HSE06 hybrid DFT predicts that a (110) slab of orthorhombic ZrFe₂SrO₆ in Pmn2₁, no. 31 (film 8.8 angstroms in thickness) (remark: not the ground state; doubtful: the cells may be in different spin or electronic states, so their differences needn't come from the stated change) has a magnetic moment of 0.90 Bohr magnetons per atom. DFT (PBEsol) gives a slab model of the (110) surface of In₂Sc₃Mg (roughly 8 angstroms thick) a WF of 3.99 eV.